Q: What does r2SCAN on HSE06 geometries give for the Mn–B complex (Mn$_\text{Ga}$–B$_\text{Ga}$) in α-GaN (charge +2, spin 1, about Cs symmetry, nucleus: Ga with 4 N at 1.92 to 2.00 Å, 3.16 Å from the atom with the most spin, mean of 2 alike) (remark: the isotropic part lacks core polarization; in a test radical the isotropic part was over 25% off the all-electron value)?
A: The isotropic hf interaction constant a of ⁶⁹Ga is 34.0 MHz and the dipolar hyperfine coupling T(⁶⁹Ga) (A∥ = A$_{iso}$ + 2T) is 2.45 MHz.